Computed values

Q: What does r2SCAN give for SrPtP (strontium platinum phosphide) (P-6m2)?
A: The strontium 4d density of states at the Fermi energy per eV per strontium atom is 0.20, the platinum 5d density of states at the Fermi energy per eV per platinum atom is 0.38 and the phosphorus 3p density of states at the Fermi energy per eV per phosphorus atom is 0.46.